{"formula": "Sr2MgSe3", "sg": "Immm", "xc": "WC", "average electron effective mass [mₑ]": 0.18}
{"formula": "K2BaMnV2O8", "sg": "P-3m1", "case": "(11-20)-plane biaxial strain: +2%, cell clamped out of plane", "xc": "PBEsol", "average electron effective mass [mₑ]": 1.64}
{"formula": "CsRbNaYCl6", "sg": "F-43m", "case": "-2.4% biaxial strain in the (001) plane, other dimensions held", "xc": "PBEsol", "average electron effective mass [mₑ]": 1.23}
{"formula": "Ca2MnSbO6", "sg": "C2/m", "case": "+3.6% shear strain between [001] and [010]", "xc": "PBEsol", "remark": "not the ground state; doubtful: the gap is so narrow that the bands may be inverted", "average electron effective mass [mₑ]": 0.82}
{"formula": "LaZrSbO6", "sg": "P312", "xc": "PBEsol+SOC", "average electron effective mass [mₑ]": 0.57}
{"formula": "SrCu2O2", "sg": "I4_1/amd", "xc": "HSE06", "average electron effective mass [mₑ]": 0.36}
{"formula": "gamma-Mg2GeO4", "xc": "LDA", "average electron effective mass [mₑ]": 0.33}
{"formula": "BaSrAg2P2", "sg": "P-3m1", "xc": "MS2", "remark": "doubtful: the gap is so narrow that the bands may be inverted", "average electron effective mass [mₑ]": 0.99}
{"formula": "Y4C3", "sg": "I-43d", "case": "at 3 GPa", "xc": "PBEsol", "remark": "doubtful: the gap is so narrow that the bands may be inverted", "average electron effective mass [mₑ]": 0.07}
{"formula": "Li3AuTe2", "sg": "I4_132", "xc": "PBEsol", "average electron effective mass [mₑ]": 0.38}
{"formula": "IrAsF6", "sg": "R-3", "xc": "mBEEF", "average electron effective mass [mₑ]": 0.86}
{"formula": "CBrN", "sg": "Pmmn", "xc": "LDA", "average electron effective mass [mₑ]": 0.71}
{"formula": "ZnGaF5", "sg": "Immm", "xc": "PBEsol+U", "average electron effective mass [mₑ]": 0.42}
{"formula": "Na4GaCl5", "sg": "C2/m", "case": "ε_biax = -2% in the (001) plane", "xc": "r²SCAN", "average electron effective mass [mₑ]": 1.41}
{"formula": "In3Y4BN8", "sg": "P3m1", "case": "P = 2.5 GPa", "xc": "PBEsol", "remark": "doubtful: the gap is so narrow that the bands may be inverted", "average electron effective mass [mₑ]": 0.12}
{"formula": "C16H8F6O6S2", "sg": "P-1", "case": "P = 0.5 GPa", "xc": "N12", "remark": "doubtful", "average electron effective mass [mₑ]": 3.18}
{"formula": "BaCaPCl", "sg": "R3m", "xc": "PBEsol", "average electron effective mass [mₑ]": 0.48}
{"formula": "SnO", "sg": "Cmce", "xc": "rev-vdW-DF2", "average electron effective mass [mₑ]": 0.30}
{"formula": "CsKCu2C4", "sg": "P4/mmm", "xc": "PBEsol", "average electron effective mass [mₑ]": 0.48}
{"formula": "CdS", "sg": "P3m1", "xc": "r2SCAN+rVV10", "average electron effective mass [mₑ]": 0.15, "experiment": "CdS (phase not stated): electron mass = 0.21 m_e (weighted average over directions)"}
{"formula": "SrTlAlSe4", "sg": "P4/nbm", "xc": "PBEsol", "remark": "doubtful: the gap is so narrow that the bands may be inverted", "average electron effective mass [mₑ]": 0.14}
{"formula": "FePSe", "sg": "P2_1/c", "case": "ε_[001] = -0.75%, uniaxial", "xc": "GAM", "average electron effective mass [mₑ]": 2.12}
{"formula": "Li2MgI4", "sg": "Cmmm", "xc": "PBEsol+D3(BJ)", "average electron effective mass [mₑ]": 0.46}
{"formula": "Ti2RuNiBi2", "sg": "I-42d", "case": "on the lattice of Ti2RuNiSb2", "xc": "PBEsol", "average electron effective mass [mₑ]": 0.86}